Calculated properties

ordered Zn₀.₂₅Cd₀.₇₅O in P4̄3m; revPBE; mixing enthalpy with respect to F4̄3m ZnO and F4̄3m CdO: 13.70 meV per atom
ZnCdO2 in P-4m2; PBE; mixing enthalpy with respect to F4̄3m ZnO and F4̄3m CdO: 22.33 meV per atom